First-principles data

KZrF₅(001) [Immm, orthorhombic], 9.1 Å thin film by DFT (PBEsol) -> ionisation energy 9.48 eV
Ag2SO3 [P21/c], (001) surface, 9.4 Å film by DFT (PBEsol) -> ionisation energy 6.08 eV
UO3 [P212121], (100) surface, 5.2 Å film by HSE06 hybrid DFT -> ionisation energy 8.70 eV
Be₂CdSe₃(010) [Fdd2, orthorhombic], 11.6 Å thin film by PBEsol+D3 -> ionisation energy 5.72 eV
GeTe₂(001) [C2/c, monoclinic], 17.2 Å thin film by AM05 -> ionisation energy 5.16 eV
Na₃Bi(101̄1) [P3̄c1, trigonal], 10.3 Å thin film by DFT-LDA -> ionisation energy 3.51 eV
ZrSSe [Pnma], (010) surface, 5.8 Å film by TASK -> ionisation energy 5.04 eV
Ca₂ZrO₄(100) [Pbam, orthorhombic], 8.5 Å thin film by HSE06 hybrid DFT -> ionisation energy 6.55 eV
CaCuBi, (110) film, about 9 Å thick, with Mg for the outermost Ca by HSEsol -> ionisation energy 4.22 eV
ordered GaP₀.₂As₀.₆Sb₀.₂(010) [Imm2, orthorhombic], 6.1 Å thin film by HSE06 hybrid DFT -> ionisation energy 5.09 eV
Cs₂NaScH₆(110) [Fm3̄m, cubic], 6.3 Å thin film by DFT (PBEsol) -> ionisation energy 4.63 eV
SbSeCl [R3̄m, rhombohedral], two-dimensional crystal, 1 monolayer by HSE12+SOC (remark: doubtful) -> ionisation energy 7.18 eV
TlBr [P63/mmc], (10-10) surface, 11.6 Å film by DFT (PBEsol) -> ionisation energy 4.87 eV
ordered CdS₀.₂Se₀.₂Te₀.₆(010) [Cm, monoclinic], 4.4 Å thin film by TM -> ionisation energy 5.63 eV
YAgAl4Ge2 [R-3m], (11-20) surface, 6.3 Å film by HISS -> ionisation energy 4.23 eV
LaOH [F-43m], (110) surface, 9.9 Å film by HSE12s -> ionisation energy 5.02 eV